First-principles data

compound	symmetry	functional	calculated band gap [eV]
monoclinic CdHg2MgSe4	No. 6	DD-r2SCANH+SOC	1.24
Pb2Zn2S3Se	R-3m	AM05	0.00